Simulation summary

With r²SCAN+U, we obtain for Mg3WO6 (Pc) a density of 5.74 g/cm³.